We ran r2SCAN, of the electrons alone, at long wavelengths on RbOH (rubidium hydroxide) in No. 36 and found that its index of refraction is 1.571 and its birefringence magnitude is 0.007. We ran PBEsol, Reuss's bound at 300 K on PaOs₂ in No. 122 and found that its Reuss-averaged bulk modulus at 300 K (PBEsol) is 248 GPa. We ran r2SCAN meta-GGA on Ru₂BeO in No. 156 and found that its heat of formation is -1.35 eV/atom. We ran r2SCAN, of the electrons alone, at long wavelengths on K₂BiScTe₄ in No. 10 and found that its index of refraction is 2.895 and its birefringence magnitude is 0.913.